DFT results

PET-OMAD-S (machine-learned potential) gives neutral lanthanum on the ruthenium site in SrCa2LaRu [P4/mmm, no. 123] (30-atom supercell, referenced to the pure elements) a defect formation energy of 1.95 eV. DFT-LDA predicts that niobium incorporated on the titanium sublattice in TiCu2Al [Fm-3m, no. 225] (on 1 of 8 sublattice sites) has a DOS near EF (about ±0.4 eV) of 0.485 states/eV per atom.